DFT results

We ran transition-state theory on HSE06-D3(BJ)//r2SCAN+rVV10 (no better than guessing on published processes) on the initial uptake of MoF6 with no inhibitor on Si0.5Ge0.5(100), with OH on each dimer's Si and H on its Ge, on alternate sides of the row versus amorphous Si3N4 with 4.3 NH2 and 4.3 NH per nm² (partial pressure of the precursor: 10 Pa) (remark: r2SCAN+rVV10 missed its lab check on sticking probabilities; first steps on ideal surfaces, not a film's selectivity; one patch of a glass that a learned potential made; the slab has a lower form; this approach missed its lab check on selectivity) and found that its log10 relative uptake rate of the hydroxylated SiGe surface with respect to Si3N4 at 250 °C is 0.7, its log10 relative uptake rate of the hydroxylated SiGe surface with respect to Si3N4 at 400 °C is 1.6 and its log10 relative uptake rate of the hydroxylated SiGe surface with respect to Si3N4 at 550 °C is 2.0.